First-principles data

crystal & symmetry & case & method & remark & result \\
\hline
β-Si3N4 & P63/m & Bi on the Si site, net spin 0 μB at charge +1 and 1 μB at charge 0 & HISS & one charge is never the lowest (negative U); such values missed their lab check & relaxation energy in charge state +1, from the equilibrium geometry of charge state 0 0.97 eV; Huang–Rhys factor in charge state +1, starting from the geometry of charge state 0 14; ħΩ (charge +1, +1/0 configuration coordinate) 62 meV; relaxation energy in charge state 0, from the equilibrium geometry of charge state +1 1.01 eV; Huang–Rhys factor in charge state 0, starting from the geometry of charge state +1 15; ħΩ (charge 0, +1/0 configuration coordinate) 59 meV \\
clean Ge(001)-2×1, strained by −1.5% in its plane & - & reaction Si2H6(g) → Si2H5* + H* (dissociative adsorption) at the two atoms of one dimer (bare Ge and bare Ge), 2.48 nm² cell & RPBE//r²SCAN+rVV10 & r2SCAN+rVV10 missed its lab check on barriers & Ea from the adsorbed state 0.38 eV; ΔE‡ measured from the infinitely separated reactants 0.81 eV; activation energy of the reverse reaction 1.49 eV; overall activation energy, largest rise from any state to a later one 0.81 eV \\
gas-phase dissociation MoCp2(OH)2⁻ (rearranged) → MoCp2(OH)⁻ + OH & - & - & ωB97M-V//ωB97X-D3(BJ) & not checked against measurements; a ground state's spin is unsure & dissociation energy (T = 0 K) 2.95 eV \\
In2O3 with an amorphous structure & - & In atom (bonded to 6 O; 3.51 Å from the defect) at an O vacancy holding two H (charge 0; as two H on metals; the missing O was bonded to 4 In; nearest metals In at 2.0 Å, In at 2.1 Å, In at 2.9 Å, In at 3.2 Å and In at 3.6 Å) & r2SCAN & not checked against measurements; a learned potential made the glass; the structure isn't a minimum in HSE06; with the core hole its sign may differ & initial-state In 1s core-level binding energy shift relative to the In average in the defect-free film 0.07 eV; In 1s binding energy shift without final-state effects, relative to the same atom in the absence of the defect 0.07 eV \\
planar-constrained hexagonal h-AlN with 4.17% of the cations replaced by Yb & - & stress-free, one quasi-random Al46Yb2N48 cell & HSE06 on r²SCAN+rVV10 geometries & this method missed its lab check; 4f levels left out & calculated energy band gap (counting any defect levels) 4.47 eV \\
individual Re atom on a free-standing 1H-MoSe2 membrane with a single-atom Mo vacancy & - & where it lands, in a periodic sheet of 80 atoms & r²SCAN+rVV10 & - & highest occupied molecular orbital (HOMO) energy with respect to the vacuum on the atom's side of the sheet -4.24 eV; E_LUMO − E_vac (atom side) -4.02 eV \\
single Lu adatom on L12-Al3Lu(111) with mixed Al/Lu termination & - & ideal cut & PBEsol & not checked against measurements; this ideal face wouldn't be stable in equilibrium & effective formation energy, measured from the perfectly stoichiometric bulk crystal at 300 °C 1.40 eV \\
hydroxylated α-Al2O3(0001), with 15.3 bridging OH per nm² & - & C atom (in a molecule with no bond to the surface; bonded to 2 C and N) of intact adsorbed aniline, coverage 0.73 per nm² & r²SCAN+rVV10 & - & C–C bond length 1.40 angstrom; d_C-N 1.40 angstrom; vertical distance above the highest heavy atom of the adsorbate-free surface 3.0 angstrom \\
methylated amorphous SiO2 (a model of SiOCH), with 2.8 Si-CH3 and 1.4 OH per nm² & - & 1-hexyne adsorbed, 1.45 nm² cell & transition-state theory on ωB97M-V//r²SCAN+rVV10 & not checked against measurements; one patch of a glass that a learned potential made; the slab may have a lower form & Arrhenius E_des for intact molecular desorption at 250 °C 0.71 eV; log10 of the rate constant for non-dissociative desorption in s⁻¹ at 150 °C 8.6; log10 of the rate constant for non-dissociative desorption in s⁻¹ at 250 °C 10.3; log10 of the rate constant for non-dissociative desorption in s⁻¹ at 350 °C 11.4; log10 of the rate constant for non-dissociative desorption in s⁻¹ at 450 °C 12.1 \\
Si–O bond scission by HF(aq) at SiF2-O in the SiF2O(SiH2O)2 ring model of strained SiO2 & - & 3 further explicit waters, etchant at 1 mol/L, associative path & PBE0-D3(BJ)/SMD//B3LYP-D4 & this method missed its lab check & Gibbs free energy of activation ΔG‡ at 25 °C for the greatest climb from the reactants or any previously reached minimum 45.2 kJ mol⁻¹; log10(k_Eyring/s⁻¹) per bond at 25 °C with 1 mol/L etchant 4.9 \\
gas-phase reaction InCl(NMe2)2 → InCl(NMe2) + NMe2 & - & - & CCSD(T)//PBE0-D3(BJ) & not checked against measurements; a structure keeps a stray imaginary mode & bond-breaking enthalpy at 298 K 223.2 kJ mol⁻¹ \\
protonation of adsorbed acac by H2O* to form Hacac* and OH* on Mo(111) & - & Hacac: acetylacetone (enol), acac: acetylacetonate & harmonic transition-state theory on optB88-vdW//rev-vdW-DF2 & the same calculation in rev-vdW-DF2 missed its lab check on barriers & log10(kf/s⁻¹) at 200 °C, per site at unit coverages 11.8; log10(kf/s⁻¹) at 300 °C, per site at unit coverages 11.8; log10(kf/s⁻¹) at 400 °C, per site at unit coverages 11.8; 300 °C reverse rate constant per site at unit coverages, log10(k/s⁻¹) 12.6 \\
free-standing ZrO2 slab (parent phase: polar orthorhombic Pca21, orientation: (011), cation layers: 8) & - & polar axis c, with 2 × (O replaced by 2 F) on each face per 38 Å² cell & r²SCAN+rVV10 & not checked against measurements; it may have no barrier to the lower form; only metastable & average net cation charge from Bader analysis in cation layer 1, counted from the face with positive bound charge 2.71 e; average net cation charge from Bader analysis in cation layer 2, counted from the face with positive bound charge 2.70 e; average net cation charge from Bader analysis in cation layer 3, counted from the face with positive bound charge 2.68 e; average net cation charge from Bader analysis in cation layer 4, counted from the face with positive bound charge 2.68 e; average net cation charge from Bader analysis in cation layer 5, counted from the face with positive bound charge 2.68 e; average net cation charge from Bader analysis in cation layer 6, counted from the face with positive bound charge 2.68 e \\
rhombohedral LaAlO3 & R-3c & Mg on the Al site, in its lowest form at each charge & DD-r²SCAN & rough, as the host's stress is far from linear; not checked against measurements & relaxation volume at charge +1, Fermi level at the top of the valence band 8.6 Å^3; relaxation volume ΔV_rel of the +1 charge state, Fermi energy at the conduction band edge 7.2 Å^3 \\
wurtzite AlN with B replacing Al at the 180° domain wall on (21-30) & - & an IDB* with a kink every 2½ cells, whose step moves those kinks, at +4% biaxial strain across the polar axis, charge 0, one defect per 83 Å² of wall & PBEsol on r²SCAN+rVV10 geometries & not checked against measurements & E_bind (defect–wall, positive when attractive) 0.093 eV; abs(E_domain 1 − E_domain 2) of the defect 0.000 eV \\
RhAl & Pm-3m & shear displacement of 1/2[1-11] across the (110) slip plane, under 2% compressive biaxial strain in the plane & r2SCAN & - & Burgers vector magnitude of the slip 2.528 angstrom \\
In-Zn-O in the amorphous phase (In:Zn at. ratio 5:1) & - & Zn atom (bonded to 4 O; 3.28 Å from the defect) at an O vacancy (charge 0; the missing O was bonded to 4 In; nearest metals In at 2.1 Å, In at 2.2 Å, In at 2.6 Å, In at 2.7 Å and Zn at 3.3 Å) & r2SCAN & not checked against measurements; a learned potential made the glass; the structure isn't a minimum in HSE06; with the core hole its sign may differ & initial-state Zn 1s core-level binding energy shift relative to the Zn average in the defect-free film 0.08 eV; Zn 1s binding energy shift without final-state effects, relative to the same atom in the absence of the defect -0.18 eV \\
PH3 on Co/Si-terminated CoSi2(110) & - & - & RPBE//rev-vdW-DF2 & the same calculation in rev-vdW-DF2 missed its lab check & E_ads (negative if bound) -0.91 eV \\
Ru(0001), with a quarter layer of O in hcp hollows (2×2) & - & Si atom (in Br2Si; bonded to 2 Br, and to O and Ru of the surface) of reacted SiBr4 (split into Br2Si (on O and Ru) and 2 × Br (on Ru)), coverage 0.99 per nm² & RPBE ΔSCF on r²SCAN+rVV10 geometries & its lab check passed, but had no case like this; other products may be lower & EB(Si 2p3/2) (EF = 0, calibrated to one experimental line) 100.42 eV \\
a-TiO2 with a surface OH coverage of 4.1 per nm² & - & acetic acid adsorbed, 1.46 nm² cell & rev-vdW-DF2//r²SCAN+rVV10 & not checked against measurements; one patch of a glass that a learned potential made & adsorption energy of the intact molecule, negative when bound -1.17 eV \\
TaN & P-6m2 & free-standing [0001] NW (diameter 0.62 nm), 8 atoms per repeat, as Ta4N4 & RPBE on rescaled r²SCAN geometries & not checked against measurements; partly reconstructed from the ideal cut & per-atom excess energy E_exc vs. bulk (0 K) 0.915 eV/atom; effective surface energy γ_eff at 0 K (excess energy per nominal area) 2.06 J m-2 \\
neutral hydrolysis of the Si–O bond in the Al silicate model cluster Si(OH)3-OAl(OH)2(H2O) in water & - & 3 further explicit waters, in pure water, an alternative to the lowest path found, associative path & r²SCAN-D4/SMD//B3LYP-D4 & this method missed its lab check; the metal has fewer neighbors than in many solids, so may react far more easily than its film; the metal may hold too few waters; forms with a further bridge, which can be much lower, were left out & Gibbs free energy of activation ΔG‡ at 25 °C for the greatest climb from the reactants or any previously reached minimum 79.2 kJ mol⁻¹ \\
LiTaO3 (space group R3c), 180° domain boundary on (11-20) & - & the Y wall & r2SCAN & - & δDW (2ξ of tanh profile) 2.8 angstrom \\
diamond cubic Si & Fd-3m & Pt on Si's site, charge -1, spin 1/2, about C1 symmetry, nucleus: Pt with 4 Si at 2.31 to 2.34 Å, part of the defect and with the most spin & PBEsol on HSE06 geometries & not the lowest state that a search found; the ground state is unsure & ∫(ρ↑ − ρ↓) dV over the atom's Voronoi cell 0.143 electrons \\